Ni_Si at the C-core Lomer edge dislocation in SiC in #216 (Burgers vector 1/2⟨110⟩, line along ⟨110⟩, glide plane (001), core structure: 5/7 ring, one defect per 12.3 Å of line) was studied in HSE06 on r²SCAN geometries (remark: not checked against measurements; the crystal between the cell's cores is strongly sheared), where its most stable charge state at the dislocation core with the Fermi level at mid-gap equals -1 e, its most stable charge state in the bulk with the Fermi level at mid-gap equals -1 e, its Fermi level above the bulk VBM at which the defect at the core changes between charge states +1 and -1 equals 1.03 eV, its Fermi level above the bulk VBM at which the defect at the core changes between charge states -1 and -2 equals 1.47 eV, its bulk defect level (+2/+1) above E_v equals 0.06 eV and its bulk defect level (+1/0) above E_v equals 0.50 eV.